{"compound": "orthorhombic NbZr3N3", "space_group": "#63", "system": "(001) slab, 9.2 Å slab", "method": "HSE06 hybrid DFT", "remark": "doubtful: it includes the strain energy of another functional's geometry", "γ_surf [J m-2]": 1.7}